DFT results

With v2-sregTM, we obtain for CuAgB2F10 (P4) a density of states within about 0.4 eV of the Fermi level of 0.153 states/eV per atom, a spin polarisation near the Fermi level of -65.47 % and a largest spin moment on one atom of 0.779 μB.
Calculations on Sb substituting for Si (site 5 of 5) in Nb3Si5C8 (P3m1) (6.67% Sb) with PBEsol yield a density of states within about 0.4 eV of the Fermi level of 0.350 states/eV per atom.
Calculations on neutral C(i) in Hf5Nb3CN7 (Pm) (32-site supercell) with HSE06 yield a density of states within about 0.4 eV of the Fermi level of 0.262 states/eV per atom.
With PBEsol, we obtain for neutral V(Ni) in NbCoNiAl (F-43m) (32-site supercell) a density of states within about 0.4 eV of the Fermi level of 0.872 states/eV per atom, a spin polarisation near the Fermi level of -15.65 %, a net spin moment of the cell of 6.25 μB and a largest spin moment on one atom of 0.853 μB.
With PBEsol, we obtain for O(S) (site 2 of 2) in BaHf4S8 (R-3m) (1 of 16 replaced) a density of states within about 0.4 eV of the Fermi level of 0.320 states/eV per atom.
With AM05, we obtain for FeCo3 (Pm-3m) a density of states within about 0.4 eV of the Fermi level of 1.207 states/eV per atom, a spin polarisation near the Fermi level of -41.48 % and a largest spin moment on one atom of 2.534 μB.
With LDA, we obtain for MgGa6Al (P4/mmm) a density of states within about 0.4 eV of the Fermi level of 0.373 states/eV per atom.
Calculations on neutral V(Se) (site 2 of 2) in Y8C3Se4O (R-3m) (32-site supercell) with PBEsol yield a density of states within about 0.4 eV of the Fermi level of 0.335 states/eV per atom.
With r²SCAN, we obtain for Sb(Sn) in CoSn2 (I4/mcm) (25% Sb-doped) a density of states within about 0.4 eV of the Fermi level of 0.514 states/eV per atom.
With r²SCAN, we obtain for Mg(Ag) in AgCu5Zn4 (P4/mmm) (1 of 4 replaced) a density of states within about 0.4 eV of the Fermi level of 0.239 states/eV per atom.
Calculations on neutral Sn(Ti) in TiTaSn4 (I4/mcm) (24-site supercell) with PBEsol yield a density of states within about 0.4 eV of the Fermi level of 0.643 states/eV per atom.
Calculations on SrMg2ScAu4 (R-3m) with SOGGA yield a density of states within about 0.4 eV of the Fermi level of 0.534 states/eV per atom.
With SOGGA, we obtain for Ta8PdPt (P-1) a density of states within about 0.4 eV of the Fermi level of 0.805 states/eV per atom and an energy of mixing from Ta4Pt and Ta4Pd in the I4/m structure of -1.770 meV/atom.
Calculations on Ti8V4Pd3Au (Cm) with r²SCAN yield a density of states within about 0.4 eV of the Fermi level of 0.963 states/eV per atom and an energy of mixing from Ti2VAu and Ti2VPd in the Ama2 structure of -1.032 meV/atom.
With HSEsol, we obtain for neutral B(i) in Sr3Ta2O7 (I4/mmm) (24-site supercell) a density of states within about 0.4 eV of the Fermi level of 0.054 states/eV per atom.
Calculations on Ti(Sc) in Sc2Rh5B2Ge (P4/mbm) (1 of 8 replaced) with optPBE-vdW yield a density of states within about 0.4 eV of the Fermi level of 0.323 states/eV per atom.